Relaxed structures from a DFT study of Ga on Ge's site next to Si on Ge's site in GeO2 (P42/mnm)

They can include metastable forms, forms that only their symmetry keeps from distorting, and reference structures, such as a clean host or a free molecule. Many lattices were held, and may come from another functional. Learned potentials proposed many of the starting structures, and made any amorphous part.

A supercell with the defect (1 Ga, 26 Ge, 56 O and 1 Si atoms, charge -1), relaxed in r2SCAN:
84
Lattice="-4.4116 0 8.6103 -8.8233 -4.4116 0 4.4116 -8.8233 -2.8701" pbc="T T T"
O -5.256 -12.376 -1.432
Ge -2.244 -10.986 -1.416
O 0.851 -9.684 -1.44
O -0.848 -7.965 -1.423
Ge -2.222 -6.632 -1.432
Ge 2.224 -6.603 -1.436
O 0.847 -5.269 -1.421
O -3.57 -9.67 -1.292
O -5.25 -7.973 -1.291
O -1.326 -10.181 0.013
O -5.728 -10.135 0.005
Si -4.411 -8.822 -0.007
Ge 0.014 -8.827 0.002
O -7.497 -7.463 0.015
O -3.093 -7.511 0.01
O 1.374 -7.47 -0.004
O -1.373 -5.768 0
O -5.785 -5.73 0.015
Ge -8.811 -4.413 -0.001
Ge -4.429 -4.396 0.007
Ge -0.01 -4.412 0.006
O -3.061 -3.059 -0.001
O -1.355 -1.342 -0.002
O -5.261 -12.379 1.434
Ge -6.6 -11.01 1.422
Ge -2.216 -11.014 1.43
O -3.582 -9.656 1.366
O -5.236 -7.99 1.366
O -0.842 -7.967 1.432
Ge -6.606 -6.633 1.436
Ge -2.226 -6.634 1.429
O -7.97 -5.275 1.439
O -3.571 -5.268 1.434
O 0.845 -5.273 1.43
O -0.862 -3.559 1.436
O -5.274 -3.533 1.437
Ge -2.206 -2.205 1.435
Ge -4.412 -8.826 2.837
O -7.45 -11.899 2.854
O -5.748 -10.171 2.855
O -1.365 -10.158 2.865
Ge -8.828 -8.831 2.89
Ge 0.02 -8.825 2.871
O -7.451 -7.483 2.865
O -3.063 -7.49 2.869
O -5.759 -5.764 2.869
O -1.368 -5.773 2.861
Ge -8.819 -4.416 2.87
Ge -4.422 -4.399 2.869
O -7.452 -3.09 2.883
O -3.073 -3.055 2.863
O -1.362 -1.332 2.863
Ge -6.641 -11.005 4.298
O -7.959 -9.703 4.262
O -3.569 -9.69 4.293
O -5.259 -7.965 4.287
O -0.847 -7.971 4.301
O -9.688 -7.947 4.262
Ge -6.613 -6.619 4.317
Ge -2.208 -6.62 4.313
O -7.972 -5.272 4.308
O -3.564 -5.27 4.298
O -5.26 -3.542 4.314
Ge -2.181 -2.231 4.304
O -3.543 -0.867 4.309
O -5.788 -10.148 5.748
Ge -4.419 -8.819 5.734
O -3.074 -7.494 5.742
O -7.437 -7.449 5.746
O -1.387 -5.786 5.742
O -5.75 -5.743 5.748
Ge -8.83 -4.413 5.745
Ge -4.407 -4.414 5.743
O -7.48 -3.052 5.735
O -7.481 -11.867 5.751
Ga -8.823 -8.823 5.775
O -10.162 -5.778 5.755
O -3.036 -3.082 5.755
Ge -10.991 -6.658 7.199
O -7.977 -5.258 7.186
O -9.684 -3.537 7.176
O -5.268 -3.545 7.177
Ge -6.621 -2.2 7.173
O -3.548 -0.866 7.176

A supercell with the defect (1 Ga, 26 Ge, 56 O and 1 Si atoms, charge -1), relaxed in HSE06:
84
Lattice="-4.4116 0 8.6103 -8.8233 -4.4116 0 4.4116 -8.8233 -2.8701" pbc="T T T"
O -5.253 -12.377 -1.432
Ge -2.245 -10.984 -1.415
O 0.847 -9.682 -1.439
O -0.845 -7.967 -1.423
Ge -2.222 -6.631 -1.431
Ge 2.223 -6.603 -1.436
O 0.844 -5.267 -1.421
O -3.572 -9.669 -1.29
O -5.249 -7.973 -1.289
O -1.33 -10.182 0.014
O -5.733 -10.137 0.006
Si -4.411 -8.821 -0.005
Ge 0.013 -8.827 0.003
O -7.493 -7.46 0.015
O -3.09 -7.507 0.01
O 1.377 -7.467 -0.004
O -1.377 -5.771 0
O -5.788 -5.732 0.015
Ge -8.811 -4.411 -0.002
Ge -4.43 -4.395 0.007
Ge -0.01 -4.411 0.006
O -3.059 -3.056 -0.001
O -1.359 -1.344 -0.002
O -5.258 -12.38 1.434
Ge -6.6 -11.009 1.422
Ge -2.216 -11.015 1.43
O -3.586 -9.655 1.368
O -5.234 -7.99 1.369
O -0.839 -7.97 1.433
Ge -6.607 -6.631 1.436
Ge -2.226 -6.634 1.429
O -7.974 -5.27 1.438
O -3.574 -5.266 1.433
O 0.842 -5.271 1.428
O -0.859 -3.56 1.434
O -5.27 -3.536 1.437
Ge -2.206 -2.204 1.435
Ge -4.413 -8.826 2.837
O -7.448 -11.896 2.854
O -5.752 -10.171 2.855
O -1.368 -10.162 2.865
Ge -8.829 -8.831 2.888
Ge 0.021 -8.826 2.87
O -7.449 -7.478 2.864
O -3.061 -7.488 2.868
O -5.762 -5.764 2.869
O -1.372 -5.776 2.861
Ge -8.82 -4.415 2.87
Ge -4.42 -4.398 2.868
O -7.449 -3.086 2.884
O -3.069 -3.053 2.863
O -1.365 -1.334 2.862
Ge -6.643 -11.002 4.298
O -7.961 -9.701 4.258
O -3.573 -9.688 4.293
O -5.256 -7.966 4.287
O -0.844 -7.973 4.3
O -9.686 -7.948 4.258
Ge -6.612 -6.617 4.317
Ge -2.209 -6.621 4.313
O -7.975 -5.269 4.308
O -3.567 -5.268 4.298
O -5.256 -3.544 4.313
Ge -2.179 -2.233 4.303
O -3.546 -0.865 4.309
O -5.79 -10.15 5.748
Ge -4.419 -8.818 5.734
O -3.072 -7.493 5.742
O -7.431 -7.442 5.746
O -1.393 -5.791 5.742
O -5.751 -5.743 5.748
Ge -8.831 -4.413 5.746
Ge -4.408 -4.414 5.743
O -7.476 -3.051 5.735
O -7.479 -11.863 5.751
Ga -8.823 -8.823 5.775
O -10.165 -5.781 5.754
O -3.033 -3.08 5.755
Ge -10.99 -6.659 7.2
O -7.981 -5.255 7.186
O -9.682 -3.538 7.176
O -5.265 -3.547 7.177
Ge -6.622 -2.199 7.173
O -3.553 -0.863 7.176

A supercell with the defect (1 Ga, 26 Ge, 56 O and 1 Si atoms, charge -1), relaxed in PBEsol:
84
Lattice="-4.4116 0 8.6103 -8.8233 -4.4116 0 4.4116 -8.8233 -2.8701" pbc="T T T"
O -5.25 -12.37 -1.432
Ge -2.244 -10.984 -1.416
O 0.847 -9.687 -1.44
O -0.843 -7.96 -1.423
Ge -2.224 -6.633 -1.431
Ge 2.226 -6.601 -1.437
O 0.843 -5.273 -1.421
O -3.575 -9.672 -1.296
O -5.245 -7.97 -1.295
O -1.328 -10.178 0.013
O -5.731 -10.129 0.005
Si -4.411 -8.822 -0.007
Ge 0.015 -8.826 0.002
O -7.495 -7.465 0.015
O -3.091 -7.516 0.009
O 1.379 -7.472 -0.005
O -1.379 -5.764 0
O -5.792 -5.724 0.014
Ge -8.809 -4.412 -0.002
Ge -4.43 -4.395 0.007
Ge -0.011 -4.412 0.007
O -3.056 -3.063 -0.001
O -1.359 -1.337 -0.002
O -5.256 -12.374 1.433
Ge -6.6 -11.009 1.422
Ge -2.216 -11.013 1.43
O -3.587 -9.659 1.364
O -5.232 -7.985 1.365
O -0.837 -7.962 1.432
Ge -6.605 -6.632 1.436
Ge -2.226 -6.634 1.429
O -7.975 -5.279 1.439
O -3.576 -5.272 1.434
O 0.84 -5.278 1.43
O -0.858 -3.555 1.437
O -5.269 -3.528 1.436
Ge -2.206 -2.204 1.435
Ge -4.412 -8.825 2.837
O -7.444 -11.902 2.854
O -5.752 -10.166 2.856
O -1.37 -10.152 2.865
Ge -8.828 -8.831 2.891
Ge 0.021 -8.825 2.87
O -7.447 -7.487 2.865
O -3.058 -7.494 2.869
O -5.763 -5.76 2.87
O -1.373 -5.769 2.862
Ge -8.819 -4.415 2.87
Ge -4.422 -4.398 2.869
O -7.445 -3.095 2.882
O -3.068 -3.058 2.863
O -1.367 -1.327 2.863
Ge -6.642 -11.003 4.299
O -7.966 -9.705 4.267
O -3.574 -9.693 4.293
O -5.254 -7.96 4.287
O -0.841 -7.966 4.3
O -9.68 -7.945 4.267
Ge -6.614 -6.619 4.318
Ge -2.207 -6.619 4.314
O -7.977 -5.276 4.308
O -3.569 -5.274 4.298
O -5.256 -3.538 4.315
Ge -2.179 -2.232 4.304
O -3.546 -0.871 4.309
O -5.791 -10.144 5.748
Ge -4.418 -8.818 5.733
O -7.435 -7.455 5.746
O -3.067 -7.496 5.743
O -1.389 -5.778 5.742
O -5.756 -5.74 5.749
Ge -8.831 -4.413 5.746
Ge -4.408 -4.414 5.743
O -7.475 -3.056 5.735
O -7.475 -11.871 5.75
Ga -8.823 -8.823 5.776
O -10.167 -5.774 5.754
O -3.033 -3.086 5.754
Ge -10.99 -6.659 7.198
O -7.982 -5.262 7.187
O -9.68 -3.531 7.176
O -5.264 -3.542 7.177
Ge -6.621 -2.199 7.173
O -3.553 -0.871 7.175

A supercell with the defect (1 Ga, 26 Ge, 56 O and 1 Si atoms, charge -1), relaxed in RPBE:
84
Lattice="-4.4116 0 8.6103 -8.8233 -4.4116 0 4.4116 -8.8233 -2.8701" pbc="T T T"
O -5.25 -12.365 -1.432
Ge -2.244 -10.984 -1.416
O 0.848 -9.691 -1.441
O -0.844 -7.956 -1.422
Ge -2.225 -6.634 -1.431
Ge 2.227 -6.6 -1.436
O 0.844 -5.277 -1.42
O -3.575 -9.676 -1.291
O -5.245 -7.967 -1.29
O -1.325 -10.175 0.013
O -5.727 -10.122 0.006
Si -4.411 -8.822 -0.006
Ge 0.016 -8.825 0.002
O -7.498 -7.468 0.015
O -3.094 -7.523 0.01
O 1.38 -7.476 -0.005
O -1.379 -5.761 0
O -5.793 -5.718 0.015
Ge -8.809 -4.413 -0.002
Ge -4.429 -4.395 0.007
Ge -0.012 -4.413 0.007
O -3.057 -3.067 -0.001
O -1.358 -1.333 -0.002
O -5.256 -12.37 1.433
Ge -6.599 -11.007 1.421
Ge -2.217 -11.012 1.429
O -3.586 -9.662 1.361
O -5.231 -7.983 1.362
O -0.837 -7.958 1.432
Ge -6.605 -6.634 1.436
Ge -2.227 -6.636 1.428
O -7.974 -5.284 1.44
O -3.575 -5.276 1.434
O 0.841 -5.282 1.43
O -0.86 -3.552 1.437
O -5.27 -3.523 1.436
Ge -2.206 -2.204 1.435
Ge -4.411 -8.826 2.836
O -7.444 -11.906 2.853
O -5.75 -10.162 2.856
O -1.37 -10.147 2.864
Ge -8.828 -8.832 2.891
Ge 0.021 -8.825 2.87
O -7.446 -7.493 2.865
O -3.058 -7.499 2.869
O -5.762 -5.757 2.869
O -1.372 -5.765 2.861
Ge -8.818 -4.416 2.87
Ge -4.423 -4.398 2.869
O -7.443 -3.101 2.883
O -3.07 -3.062 2.864
O -1.367 -1.322 2.863
Ge -6.641 -11.004 4.299
O -7.965 -9.711 4.266
O -3.574 -9.697 4.293
O -5.254 -7.956 4.286
O -0.842 -7.962 4.301
O -9.681 -7.94 4.266
Ge -6.614 -6.619 4.317
Ge -2.207 -6.619 4.314
O -7.976 -5.281 4.308
O -3.569 -5.278 4.298
O -5.257 -3.534 4.316
Ge -2.18 -2.232 4.304
O -3.545 -0.875 4.309
O -5.792 -10.139 5.748
Ge -4.418 -8.817 5.733
O -7.435 -7.46 5.746
O -3.067 -7.5 5.743
O -1.388 -5.774 5.742
O -5.755 -5.737 5.749
Ge -8.83 -4.413 5.745
Ge -4.408 -4.414 5.743
O -7.477 -3.059 5.734
O -7.477 -11.874 5.751
Ga -8.823 -8.823 5.777
O -10.164 -5.772 5.755
O -3.032 -3.091 5.754
Ge -10.99 -6.659 7.199
O -7.981 -5.266 7.187
O -9.68 -3.527 7.176
O -5.265 -3.538 7.176
Ge -6.621 -2.199 7.173
O -3.551 -0.875 7.174
